First-principles data

DFT-r2SCAN predicts that Al12Fe7 (space group No. 2) has a net spin moment of 0.00 Bohr magnetons per atom.

DFT-r2SCAN gives La5Te3(0 1 0) (space group No. 62) a surface energy γ of 0.60 J/m2.